First-principles data

formula	symmetry	case	functional	remark	result	measured
rock-salt NaCl	Fm-3m	-	r2SCAN	-	computed smallest direct gap 6.042 eV	band gap = 8.77 eV (direct)
Hf2CuAl3	Cm	neutral Hf vacancy (site 2 of 2), 36-atom cell	PBEsol	-	density of states within about 0.4 eV of the Fermi level 0.413 states/eV per atom	-
rhombohedral GeBi2Se2Te2	R3m	-	LDA	-	bulk modulus 44 GPa	-
monoclinic lanthanum yttrium oxide (LaYO3)	P21/m	(010)-oriented surface, 7.5 Å thick	PBEsol	-	mean distance to the nearest neighbour 2.212 Å; distance between the film's outermost nuclei 6.055 Å; shortest distance between two atoms 2.092 Å	-
orthorhombic intermetallic HfTi3	Imm2	(100)-oriented surface, 9.0 Å thick	PBEsol	-	mean distance to the nearest neighbour 2.787 Å; distance between the film's outermost nuclei 7.403 Å; shortest distance between two atoms 2.737 Å	-
trigonal ZrSSe	P-3m1	ultrathin sheet, 4 ML	HSE06	-	computed smallest direct gap 1.973 eV	-
C49 TiSi2	Cmcm	(001) surface, 10.7 Å film	PBE	doubtful: it includes the strain energy of another functional's geometry	surface energy 1.55 J/m²	-
rhombohedral NbTiCN	R3m	Ti-site Mn, 1/7 substitution	PBEsol	-	substitution energy 3.37 eV	-